First-principles data

When the (110) surface plane of PbAl2Te4 (I422, no. 97) is calculated with r2SCAN+rVV10, the surface formation energy is 0.27 J m⁻².

When the (10-11) surface plane of Ti4GaC3 MAX phase is calculated with r2SCAN, the surface formation energy is 2.32 J m⁻².

When the (013) surface plane of Pr2BC2 (C2/m, no. 12) is calculated with r2SCAN, the surface formation energy is 1.28 J m⁻².

When the (201) surface plane of Mo6OsGe (Pm-3, no. 200) is calculated with r2SCAN, the surface formation energy is 2.68 J m⁻².

When the (20-23) surface plane of NiAs-type MgTe (P63/mmc, no. 194) is calculated with r2SCAN, the surface formation energy is 0.43 J m⁻².

We ran r2SCAN on the (10-1) surface plane of Ti5NbC6 (C2/m, no. 12) and found that its surface formation energy is 1.68 J m⁻².

When the (001) surface plane of RuAsSe (P21, no. 4) is calculated with r2SCAN+rVV10 (remark: may be polar), the surface formation energy is 1.40 J m⁻².

When the (111) surface of A15 W3Si (Pm-3n) is calculated with r2SCAN, the surface formation energy is 3.01 J m⁻².

When the (010) surface plane of Cu2ZnBSe3Cl (Pmn21, no. 31) is calculated with r2SCAN, the surface formation energy is 0.23 J m⁻².

When the (-211) surface plane of C10H17 (P-1, no. 2) is calculated with r2SCAN+rVV10, the surface formation energy is 0.11 J m⁻².

When the (0001) surface plane of Li13Mg3Pd5Ge5Te3 (R3m, no. 160) is calculated with PBEsol, the surface formation energy is 0.30 J m⁻².

When the (100) surface plane of AlZr6N8 (Fm-3m, no. 225) is calculated with r2SCAN, the surface formation energy is 1.48 J m⁻².